DFT results

Within r²SCAN, MoSb2Se (P21/c) is found to have a states at the Fermi level per eV per atom of its element (Mo 4d) of 0.41, a states at the Fermi level per eV per atom of its element (Sb 5s) of 0.019, a states at the Fermi level per eV per atom of its element (Sb 5p) of 0.16 and a states at the Fermi level per eV per atom of its element (Se 4p) of 0.061.
Ba6Sb2PS (P2_1/c) was studied in r2SCAN+rVV10, where its states at the Fermi level per eV per atom of its element (Ba 5d) equals 0.43, its states at the Fermi level per eV per atom of its element (Sb 5s) equals 0.011, its states at the Fermi level per eV per atom of its element (Sb 5p) equals 0.099, its states at the Fermi level per eV per atom of its element (P 3p) equals 0.062 and its states at the Fermi level per eV per atom of its element (S 3p) equals 0.030.
In15SnO24 (R-3) was studied in r²SCAN, where its states at the Fermi level per eV per atom of its element (In 5s) equals 0.028, its states at the Fermi level per eV per atom of its element (In 5p) equals 0.014, its states at the Fermi level per eV per atom of its element (Sn 5s) equals 0.044, its states at the Fermi level per eV per atom of its element (Sn 5p) equals 0.007 and its states at the Fermi level per eV per atom of its element (O 2p) equals 0.013.
La2ZrAu3Al4 (P-4m2) was studied in r²SCAN, where its states at the Fermi level per eV per atom of its element (La 5d) equals 0.69, its states at the Fermi level per eV per atom of its element (La 4f) equals 0.090, its states at the Fermi level per eV per atom of its element (Zr 4d) equals 1.20, its states at the Fermi level per eV per atom of its element (Au 5d) equals 0.11 and its states at the Fermi level per eV per atom of its element (Al 3p) equals 0.45.
Tb2ReC2 (Pnma) was studied in r²SCAN, where its states at the Fermi level per eV per atom of its element (Tb 5d) equals 0.43, its states at the Fermi level per eV per atom of its element (Re 5d) equals 0.48 and its states at the Fermi level per eV per atom of its element (C 2p) equals 0.13.
Within r²SCAN, Cr4InGaN2 (P-6m2) is found to have a states at the Fermi level per eV per atom of its element (Cr 3d) of 0.41, a states at the Fermi level per eV per atom of its element (In 5s) of 0.026, a states at the Fermi level per eV per atom of its element (In 5p) of 0.12, a states at the Fermi level per eV per atom of its element (Ga 4s) of 0.012, a states at the Fermi level per eV per atom of its element (Ga 4p) of 0.090 and a states at the Fermi level per eV per atom of its element (N 2p) of 0.042.
Hf4AuInC2 (P-6m2) was studied in r²SCAN, where its states at the Fermi level per eV per atom of its element (Hf 5d) equals 0.84, its states at the Fermi level per eV per atom of its element (Au 5d) equals 0.12, its states at the Fermi level per eV per atom of its element (In 5s) equals 0.028, its states at the Fermi level per eV per atom of its element (In 5p) equals 0.23 and its states at the Fermi level per eV per atom of its element (C 2p) equals 0.14.
Within r²SCAN, Sc5AuZn4 (P4/mmm) is found to have a states at the Fermi level per eV per atom of its element (Sc 3d) of 1.08, a states at the Fermi level per eV per atom of its element (Au 5d) of 0.076 and a states at the Fermi level per eV per atom of its element (Zn 3d) of 0.020.
Within r2SCAN+rVV10, Bi2AsP (R3m) is found to have a states at the Fermi level per eV per atom of its element (Bi 6s) of 0.021, a states at the Fermi level per eV per atom of its element (Bi 6p) of 0.056, a states at the Fermi level per eV per atom of its element (As 4s) of 0.015, a states at the Fermi level per eV per atom of its element (As 4p) of 0.099 and a states at the Fermi level per eV per atom of its element (P 3p) of 0.12.
Zr2Ir2Sn (P4/mbm) was studied in r²SCAN, where its states at the Fermi level per eV per atom of its element (Zr 4d) equals 0.23, its states at the Fermi level per eV per atom of its element (Ir 5d) equals 0.14, its states at the Fermi level per eV per atom of its element (Sn 5s) equals 0.031 and its states at the Fermi level per eV per atom of its element (Sn 5p) equals 0.14.
Nb3V5 (Cmmm) was studied in r²SCAN, where its states at the Fermi level per eV per atom of its element (Nb 4d) equals 0.91 and its states at the Fermi level per eV per atom of its element (V 3d) equals 1.13.
Within r²SCAN, Hf4AuC3 (P63/mmc) is found to have a states at the Fermi level per eV per atom of its element (Hf 5d) of 0.57, a states at the Fermi level per eV per atom of its element (Au 5d) of 0.13 and a states at the Fermi level per eV per atom of its element (C 2p) of 0.14.
Within r²SCAN, CaNi6Ga6 (Immm) is found to have a states at the Fermi level per eV per atom of its element (Ca 3d) of 0.28, a states at the Fermi level per eV per atom of its element (Ni 3d) of 0.62, a states at the Fermi level per eV per atom of its element (Ga 4s) of 0.042 and a states at the Fermi level per eV per atom of its element (Ga 4p) of 0.35.
Rh4Zn3Si (R-3m) was studied in r²SCAN, where its states at the Fermi level per eV per atom of its element (Rh 4d) equals 0.41, its states at the Fermi level per eV per atom of its element (Zn 3d) equals 0.013 and its states at the Fermi level per eV per atom of its element (Si 3p) equals 0.14.
Within r2SCAN+rVV10, Ca4LaSe5 (I4/mmm) is found to have a states at the Fermi level per eV per atom of its element (Ca 3d) of 0.12, a states at the Fermi level per eV per atom of its element (La 5d) of 0.86, a states at the Fermi level per eV per atom of its element (La 4f) of 0.12 and a states at the Fermi level per eV per atom of its element (Se 4p) of 0.022.
MnSbSe3 (Pnma) was studied in r2SCAN+rVV10, where its states at the Fermi level per eV per atom of its element (Mn 3d) equals 0.25, its states at the Fermi level per eV per atom of its element (Sb 5s) equals 0.022, its states at the Fermi level per eV per atom of its element (Sb 5p) equals 0.056 and its states at the Fermi level per eV per atom of its element (Se 4p) equals 0.25.
Cu2AuSi (Pnma) was studied in r²SCAN, where its states at the Fermi level per eV per atom of its element (Cu 3d) equals 0.16, its states at the Fermi level per eV per atom of its element (Au 5d) equals 0.13 and its states at the Fermi level per eV per atom of its element (Si 3p) equals 0.61.
Within r²SCAN, ZrAgSn (Pnma) is found to have a states at the Fermi level per eV per atom of its element (Zr 4d) of 0.90, a states at the Fermi level per eV per atom of its element (Ag 4d) of 0.045, a states at the Fermi level per eV per atom of its element (Sn 5s) of 0.009 and a states at the Fermi level per eV per atom of its element (Sn 5p) of 0.087.
Sc4AsSe2S (P2/m) was studied in r²SCAN, where its states at the Fermi level per eV per atom of its element (Sc 3d) equals 0.85, its states at the Fermi level per eV per atom of its element (As 4s) equals 0.004, its states at the Fermi level per eV per atom of its element (As 4p) equals 0.060, its states at the Fermi level per eV per atom of its element (Se 4p) equals 0.072 and its states at the Fermi level per eV per atom of its element (S 3p) equals 0.035.
BaCu4Al8 (I4/mmm) was studied in r²SCAN, where its states at the Fermi level per eV per atom of its element (Ba 5d) equals 0.34, its states at the Fermi level per eV per atom of its element (Cu 3d) equals 0.067 and its states at the Fermi level per eV per atom of its element (Al 3p) equals 0.19.
Ca2Au4Zn3In (P-4m2) was studied in r²SCAN, where its states at the Fermi level per eV per atom of its element (Ca 3d) equals 0.49, its states at the Fermi level per eV per atom of its element (Au 5d) equals 0.069, its states at the Fermi level per eV per atom of its element (Zn 3d) equals 0.006, its states at the Fermi level per eV per atom of its element (In 5s) equals 0.063 and its states at the Fermi level per eV per atom of its element (In 5p) equals 0.70.
Hf2Al3Ge3 (P-4m2) was studied in r²SCAN, where its states at the Fermi level per eV per atom of its element (Hf 5d) equals 0.58, its states at the Fermi level per eV per atom of its element (Al 3p) equals 0.16, its states at the Fermi level per eV per atom of its element (Ge 4s) equals 0.072 and its states at the Fermi level per eV per atom of its element (Ge 4p) equals 0.27.
Within r²SCAN, Ir5PtAl6 (Cmmm) is found to have a states at the Fermi level per eV per atom of its element (Ir 5d) of 0.32, a states at the Fermi level per eV per atom of its element (Pt 5d) of 0.16 and a states at the Fermi level per eV per atom of its element (Al 3p) of 0.097.
Within r²SCAN, Ni2Rh2AsP (P4mm) is found to have a states at the Fermi level per eV per atom of its element (Ni 3d) of 0.14, a states at the Fermi level per eV per atom of its element (Rh 4d) of 0.13, a states at the Fermi level per eV per atom of its element (As 4s) of 0.019, a states at the Fermi level per eV per atom of its element (As 4p) of 0.083 and a states at the Fermi level per eV per atom of its element (P 3p) of 0.092.
Ag7In2Ga2 (C2/m) was studied in r²SCAN, where its states at the Fermi level per eV per atom of its element (Ag 4d) equals 0.045, its states at the Fermi level per eV per atom of its element (In 5s) equals 0.12, its states at the Fermi level per eV per atom of its element (In 5p) equals 0.35, its states at the Fermi level per eV per atom of its element (Ga 4s) equals 0.099 and its states at the Fermi level per eV per atom of its element (Ga 4p) equals 0.38.
Within r²SCAN, CoRh2 (P-3m1) is found to have a states at the Fermi level per eV per atom of its element (Co 3d) of 0.85 and a states at the Fermi level per eV per atom of its element (Rh 4d) of 1.07.
Within r²SCAN, Ba4PdPt3 (Pmm2) is found to have a states at the Fermi level per eV per atom of its element (Ba 5d) of 0.064, a states at the Fermi level per eV per atom of its element (Pd 4d) of 0.050 and a states at the Fermi level per eV per atom of its element (Pt 5d) of 0.032.
Within r²SCAN, Ca2RhIr3Ge4 (P-4m2) is found to have a states at the Fermi level per eV per atom of its element (Ca 3d) of 0.31, a states at the Fermi level per eV per atom of its element (Rh 4d) of 0.28, a states at the Fermi level per eV per atom of its element (Ir 5d) of 0.45, a states at the Fermi level per eV per atom of its element (Ge 4s) of 0.043 and a states at the Fermi level per eV per atom of its element (Ge 4p) of 0.35.
Within r²SCAN, MnPd4Au (Cmmm) is found to have a states at the Fermi level per eV per atom of its element (Mn 3d) of 0.12, a states at the Fermi level per eV per atom of its element (Pd 4d) of 0.66 and a states at the Fermi level per eV per atom of its element (Au 5d) of 0.16.
Ca2Mn12P7 (P-6) was studied in r²SCAN, where its states at the Fermi level per eV per atom of its element (Ca 3d) equals 0.31, its states at the Fermi level per eV per atom of its element (Mn 3d) equals 0.64 and its states at the Fermi level per eV per atom of its element (P 3p) equals 0.084.
ScRuRhIn (Pmmm) was studied in r²SCAN, where its states at the Fermi level per eV per atom of its element (Sc 3d) equals 0.23, its states at the Fermi level per eV per atom of its element (Ru 4d) equals 0.60, its states at the Fermi level per eV per atom of its element (Rh 4d) equals 0.56, its states at the Fermi level per eV per atom of its element (In 5s) equals 0.019 and its states at the Fermi level per eV per atom of its element (In 5p) equals 0.21.
Within r²SCAN, LaPd3Se4 (Pm-3n) is found to have a states at the Fermi level per eV per atom of its element (La 5d) of 0.021, a states at the Fermi level per eV per atom of its element (La 4f) of 0.066, a states at the Fermi level per eV per atom of its element (Pd 4d) of 0.49 and a states at the Fermi level per eV per atom of its element (Se 4p) of 0.32.